Computed values

Compound  Space group  System  Functional  Remark  Result
pair of neutral Ge and Cd atoms in vacuum  -  lowest-lying state found, measured from the free-atom dissociation limit  scalar-relativistic ωB97M-V  not checked against measurements  potential energy of interaction with the atoms 2.4 Å apart -0.404 eV
zinc blende GaN doped with 33.3% Dy on the cation sites  -  0 GPa, Ga32Dy16N48 quasirandom supercell, single configuration  DFT (LDA)  not checked against measurements  a-axis lattice constant 4.693 Å
gas-phase reaction HCOOH → H2O + CO  -  -  transition-state theory on r2SCAN-D4//PBE0-D3(BJ) with Lindemann falloff  the same calculation in ωB97M-V missed its lab check on main-group rates  common logarithm of the gas-phase rate coefficient in s⁻¹ at 300 °C, N2 pressure 100 Pa -12.2
PPt5Tl  P4/mmm  structure optimized with r2SCAN  r2SCAN + Boltzmann transport with a constant mean free path  this method missed its lab check  apparent Hall density at T = 295 K based on the magnitude of the average RH 1.08 ×10²² cm⁻³; Hall mobility per nm of mean free path at 295 K 2.18 cm2/V·s